DFT results

According to B3LYP-D4/C-PCM, the breaking of the germanium-hydrogen bond in Ge(GeH3)2(SiH3)-H (a molecular model of SiGe) by the F⁻ ion in water (3 further explicit waters, etchant at 1 mol/L, direct path with no adduct) (remark: this method missed its lab check; ωB97M-V's barriers for Ge and SiGe are far above those from measured etch rates) has a Gibbs free energy rise ΔG (25 °C, between the two barrier-defining points of ωB97M-V) of 171.2 kJ/mol.
At the B3LYP-D4/C-PCM level, the aqueous cleavage of the Si-H bond of Si(OSiH3)(SiH3)(OH)-H (a cluster model of silicon with oxygen) by HF (3 further explicit waters, etchant at 1 mol/L, associative path) (remark: this method missed its lab check) shows a Gibbs free energy rise ΔG (25 °C, between the two barrier-defining points of ωB97M-V) of 82.1 kJ/mol.
At the B3LYP-D4/C-PCM level, the aqueous cleavage of the Ge-O bond of Ge(OH)2F-OGe(OH)3 (a cluster model of GeO2) by HF2⁻ (3 further explicit waters, etchant at 1 mol/L, associative path) (remark: this method missed its lab check) shows a Gibbs free energy rise ΔG (25 °C, between the two barrier-defining points of ωB97M-V) of 38.2 kJ/mol.
At the B3LYP-D4/C-PCM level, the aqueous cleavage of the Ti-N bond of Ti(OH)3-NHTi(OH)3 (a cluster model of the oxidised surface of a nitride of Ti) by Cl⁻ (3 further explicit waters, etchant at 1 mol/L, a path on which the metal first binds the new group) (remark: this method missed its lab check; a lower path may exist; the metal has fewer neighbors than in many solids, so may react far more easily than its film; the metal may hold too few waters; ωB97M-V's barriers on metals are below measured ones; forms with a further bridge, which can be much lower, were left out) shows a Gibbs free energy rise ΔG (25 °C, between the two barrier-defining points of ωB97M-V) of 117.8 kJ/mol.
According to B3LYP-D4/C-PCM, the aqueous cleavage of the Si-Si bond of SiH(OSiH3)2-SiH3 (a cluster model of silicon's native oxide) by HF (3 further explicit waters, etchant at 1 mol/L, associative path) (remark: this method missed its lab check) has a Gibbs free energy rise ΔG (25 °C, between the two barrier-defining points of ωB97M-V) of 112.0 kJ/mol.
According to B3LYP-D4/C-PCM, Si-C bond breaking in the Si(OH)3-CH2SiH3 model cluster for SiC or SiCO (etchant: H3PO4, solvent: water) (3 further explicit waters, etchant at 1 mol/L, dissociative path) (remark: this method missed its lab check) has a Gibbs free energy rise ΔG (25 °C, between the two barrier-defining points of ωB97M-V) of 140.1 kJ/mol.
According to B3LYP-D4/C-PCM, the aqueous cleavage of the Si-O bond of Si(OH)3-OAl(OH)3⁻ (a cluster model of a silicate of Al) by HF2⁻ (3 further explicit waters, etchant at 1 mol/L, associative path) (remark: this method missed its lab check; continuum solvation is poor at so high a charge; the metal has fewer neighbors than in many solids, so may react far more easily than its film; the metal may hold too few waters; forms with a further bridge, which can be much lower, were left out) has a Gibbs free energy rise ΔG (25 °C, between the two barrier-defining points of ωB97M-V) of 62.8 kJ/mol.
According to B3LYP-D4/C-PCM, the silicon nitride wet-etch step in which aqueous H3O⁺ breaks the Si-N bond of the model cluster Si(OH)3-NH2 by acid hydrolysis (1 further explicit water, etchant at 1 mol/L, associative path) (remark: this method missed its lab check; with so few waters the separated reactants lie too high, so the etchant seems too reactive; ωB97M-V's Si-N barriers are far below those from measured etch rates) has a Gibbs free energy rise ΔG (25 °C, between the two barrier-defining points of ωB97M-V) of 29.0 kJ/mol.
According to B3LYP-D4/C-PCM, hydrolytic cleavage of the gallium–phosphorus bond of the GaP model compound Ga(OH)2(H2O)-PH2 facilitated by aqueous NH3 (3 further explicit waters, etchant at 1 mol/L, hydrolysis) (remark: this method missed its lab check; the metal has fewer neighbors than in many solids, so may react far more easily than its film; the metal may hold too few waters; ωB97M-V's barriers on metals are below measured ones) has a Gibbs free energy rise ΔG (25 °C, between the two barrier-defining points of ωB97M-V) of 71.0 kJ/mol.
At the B3LYP-D4/C-PCM level, the oxidation of the Si-Si bond in the silicon cluster model SiF3-Si(SiH3)3 by H2O2 in aqueous solution (3 further explicit waters, etchant at 1 mol/L, multistep oxidation) (remark: this method missed its lab check) shows a Gibbs free energy rise ΔG (25 °C, between the two barrier-defining points of ωB97M-V) of 43.9 kJ/mol.
At the B3LYP-D4/C-PCM level, aqueous-phase ring-opening Si–O cleavage by HF at the Si(OH)2-O linkage of Si(OH)2O(SiH2O)2 (a cluster model of strained SiO2) (3 further explicit waters, etchant at 1 mol/L, associative path) (remark: this method missed its lab check) shows a Gibbs free energy rise ΔG (25 °C, between the two barrier-defining points of ωB97M-V) of 54.2 kJ/mol.
At the B3LYP-D4/C-PCM level, the aqueous cleavage of the Si-Ge bond of Si(OSiH3)2(GeH3)-GeH3 (a cluster model of SiGe under its native oxide) by HF (3 further explicit waters, etchant at 1 mol/L, associative path) (remark: this method missed its lab check; ωB97M-V's barriers for Ge and SiGe are far above those from measured etch rates) shows a Gibbs free energy rise ΔG (25 °C, between the two barrier-defining points of ωB97M-V) of 90.4 kJ/mol.
According to B3LYP-D4/C-PCM, the aqueous cleavage of the Si-O bond of Si(CH3)3-OSi(OH)3 (a cluster model of a silylated oxide or low-k film) by HF (3 further explicit waters, etchant at 1 mol/L, associative path) (remark: this method missed its lab check) has a Gibbs free energy rise ΔG (25 °C, between the two barrier-defining points of ωB97M-V) of 123.5 kJ/mol.
At the B3LYP-D4/C-PCM level, the oxidative reaction of H2O2 with the Si–H bond of Si(GeH3)F2–H (a molecular model of SiGe) in aqueous medium (3 further explicit waters, etchant at 1 mol/L, multistep oxidation) (remark: this method missed its lab check) shows a Gibbs free energy rise ΔG (25 °C, between the two barrier-defining points of ωB97M-V) of 73.9 kJ/mol.
At the B3LYP-D4/C-PCM level, the aqueous cleavage of the Si-Si bond of Si(OSiH3)(SiH3)2-SiH3 (a cluster model of silicon under its native oxide) by water (3 further explicit waters, in pure water, associative path) (remark: this method missed its lab check; a lower path may exist) shows a Gibbs free energy rise ΔG (25 °C, between the two barrier-defining points of ωB97M-V) of 122.3 kJ/mol.
According to B3LYP-D4/C-PCM, the aqueous cleavage of the Ge-Si bond of Ge(SiH3)(OH)2-SiH3 (a cluster model of SiGe) by F⁻ with NH4⁺ (3 further explicit waters, etchant at 1 mol/L, its parts already together, associative path) (remark: this method missed its lab check; ωB97M-V's barriers for Ge and SiGe are far above those from measured etch rates) has a Gibbs free energy rise ΔG (25 °C, between the two barrier-defining points of ωB97M-V) of 143.2 kJ/mol.
According to B3LYP-D4/C-PCM, the silicon nitride wet-etch step in which water, aided by H3PO4, cleaves the Si-N bond of the model cluster Si(NH2)(OH)2-N(SiH3)2 in aqueous solution (3 further explicit waters, etchant at 1 mol/L, associative path) (remark: this method missed its lab check; ωB97M-V's Si-N barriers are far below those from measured etch rates) has a Gibbs free energy rise ΔG (25 °C, between the two barrier-defining points of ωB97M-V) of 38.6 kJ/mol.
According to B3LYP-D4/C-PCM, Al–N bond cleavage in Al(OH)2(H2O)-NHAl(OH)2(H2O) (AlN cluster model) by two HF molecules in aqueous solution (3 further explicit waters, etchant at 1 mol/L, its parts already together, a path on which the metal first binds the new group) (remark: this method missed its lab check; rough, as its top isn't a saddle; the metal has fewer neighbors than in many solids, so may react far more easily than its film; the metal may hold too few waters; ωB97M-V's barriers on metals are below measured ones; forms with a further bridge, which can be much lower, were left out) has a Gibbs free energy rise ΔG (25 °C, between the two barrier-defining points of ωB97M-V) of 50.8 kJ/mol.
According to B3LYP-D4/C-PCM, Si-O bond breaking by HF(aq) in SiO2 modeled as a Si(OH)2F-OSiH3 cluster (no further explicit waters, etchant at 1 mol/L, associative path) (remark: this method missed its lab check) has a Gibbs free energy rise ΔG (25 °C, between the two barrier-defining points of ωB97M-V) of 107.4 kJ/mol.
At the B3LYP-D4/C-PCM level, Zn-O bond cleavage in Zn(OH)(H2O)2-OZn(OH)(H2O)2 (a cluster model for In, Ga, Zn or Sn oxides such as IGZO or ITO) by OH⁻ in aqueous solution (3 further explicit waters, etchant at 1 mol/L, hydrolysis) (remark: this method missed its lab check; the metal has fewer neighbors than in many solids, so may react far more easily than its film; the metal may hold too few waters; ωB97M-V's barriers on metals are below measured ones; forms with a further bridge, which can be much lower, were left out) shows a Gibbs free energy rise ΔG (25 °C, between the two barrier-defining points of ωB97M-V) of 46.6 kJ/mol.
According to B3LYP-D4/C-PCM, Ge–Si bond cleavage in Ge(GeH3)(SiH3)(OH)-SiH3 (a cluster model of SiGe) by HF2⁻ in aqueous solution (3 further explicit waters, etchant at 1 mol/L, direct path with no adduct) (remark: this method missed its lab check; rough, as its top isn't a saddle; ωB97M-V's barriers for Ge and SiGe are far above those from measured etch rates) has a Gibbs free energy rise ΔG (25 °C, between the two barrier-defining points of ωB97M-V) of 162.0 kJ/mol.
At the B3LYP-D4/C-PCM level, the aqueous cleavage of the Ti-N bond of Ti(OOH)(OH)2-NHTi(OH)3 (a cluster model of titanium nitride in peroxide) by H3PO4 (3 further explicit waters, etchant at 1 mol/L, a path on which the metal first binds the new group) (remark: this method missed its lab check; the metal has fewer neighbors than in many solids, so may react far more easily than its film; the metal may hold too few waters; ωB97M-V's barriers on metals are below measured ones; forms with a further bridge, which can be much lower, were left out) shows a Gibbs free energy rise ΔG (25 °C, between the two barrier-defining points of ωB97M-V) of 22.4 kJ/mol.
At the B3LYP-D4/C-PCM level, the aqueous cleavage of the Sn-O bond of Sn(CH3)(OH)2-OSn(OH)2CH3 (a cluster model of a tin-oxo resist) by HF2⁻ (3 further explicit waters, etchant at 1 mol/L, a path on which the metal first binds the new group) (remark: this method missed its lab check; the metal has fewer neighbors than in many solids, so may react far more easily than its film; the metal may hold too few waters; ωB97M-V's barriers on metals are below measured ones; forms with a further bridge, which can be much lower, were left out) shows a Gibbs free energy rise ΔG (25 °C, between the two barrier-defining points of ωB97M-V) of 26.0 kJ/mol.
According to B3LYP-D4/C-PCM, H3PO4-induced Si–N bond rupture in SiH(NH2)2–NHSiH3 (a model compound for polysilazane or hydrogen-rich nitride) in aqueous media (3 further explicit waters, etchant at 1 mol/L, associative path) (remark: this method missed its lab check; probably overstates the barrier, as another protonated group would leave first; ωB97M-V's Si-N barriers are far below those from measured etch rates) has a Gibbs free energy rise ΔG (25 °C, between the two barrier-defining points of ωB97M-V) of 41.4 kJ/mol.
At the B3LYP-D4/C-PCM level, the aqueous cleavage of the Si-O bond of Si(CH2Cl)(OH)2-OSiH3 (a cluster model of a low-k film or a silane's monolayer) by HF2⁻ (3 further explicit waters, etchant at 1 mol/L, associative path) (remark: this method missed its lab check) shows a Gibbs free energy rise ΔG (25 °C, between the two barrier-defining points of ωB97M-V) of 66.5 kJ/mol.
At the B3LYP-D4/C-PCM level, the aqueous cleavage of the Si-F bond of SiF3-F by HO2⁻ (keeping its O-O bond) (3 further explicit waters, etchant at 1 mol/L, associative path) (remark: this method missed its lab check) shows a Gibbs free energy rise ΔG (25 °C, between the two barrier-defining points of ωB97M-V) of 63.4 kJ/mol.
At the B3LYP-D4/C-PCM level, the aqueous reaction of H2O2 with GeF3-GeH3 (a model cluster for germanium) that oxidizes the Ge–Ge bond (3 further explicit waters, etchant at 1 mol/L, multistep oxidation) (remark: this method missed its lab check; B3LYP-D4 and ωB97M-V disagree, so the saddle may be misplaced; ωB97M-V's barriers for Ge and SiGe are far above those from measured etch rates) shows a Gibbs free energy rise ΔG (25 °C, between the two barrier-defining points of ωB97M-V) of 49.2 kJ/mol.
At the B3LYP-D4/C-PCM level, Si–O bond cleavage in SiH2(OH)–OSiH3 (HSQ cluster model) by HF2⁻ in aqueous solution (3 further explicit waters, etchant at 1 mol/L, associative path) (remark: this method missed its lab check) shows a Gibbs free energy rise ΔG (25 °C, between the two barrier-defining points of ωB97M-V) of 45.9 kJ/mol.
At the B3LYP-D4/C-PCM level, the aqueous cleavage of the Al-O bond of [Al(OH)3-OSi(OH)3]⁻ (a cluster model of a silicate of Al) by HF with H3O⁺ (3 further explicit waters, etchant at 1 mol/L, its parts already together, a path on which the metal first binds the new group) (remark: this method missed its lab check; the metal has fewer neighbors than in many solids, so may react far more easily than its film; the metal may hold too few waters; ωB97M-V's barriers on metals are below measured ones; forms with a further bridge, which can be much lower, were left out) shows a Gibbs free energy rise ΔG (25 °C, between the two barrier-defining points of ωB97M-V) of 51.5 kJ/mol.
At the B3LYP-D4/C-PCM level, the aqueous oxidation of the Si-Si bond of Si(SiH3)(OH)2-SiH3 (a cluster model of silicon) by peracetic acid with HF (3 further explicit waters, etchant at 1 mol/L, its parts already together, multistep oxidation) (remark: this method missed its lab check) shows a Gibbs free energy rise ΔG (25 °C, between the two barrier-defining points of ωB97M-V) of 65.7 kJ/mol.
At the B3LYP-D4/C-PCM level, the aqueous cleavage of the Ti-O bond of Ti(OH)3-OTi(OH)3 (a cluster model of TiO2) by HF with H3O⁺ (3 further explicit waters, etchant at 1 mol/L, its parts already together, a path on which the metal first binds the new group) (remark: this method missed its lab check; the metal has fewer neighbors than in many solids, so may react far more easily than its film; the metal may hold too few waters; ωB97M-V's barriers on metals are below measured ones; forms with a further bridge, which can be much lower, were left out) shows a Gibbs free energy rise ΔG (25 °C, between the two barrier-defining points of ωB97M-V) of 41.1 kJ/mol.
According to B3LYP-D4/C-PCM, Ge-O bond breaking by HCl(aq) in GeO2 modeled as a Ge(OH)3-OGe(OH)3 cluster (3 further explicit waters, etchant at 1 mol/L, its parts already together, associative path) (remark: this method missed its lab check) has a Gibbs free energy rise ΔG (25 °C, between the two barrier-defining points of ωB97M-V) of 11.3 kJ/mol.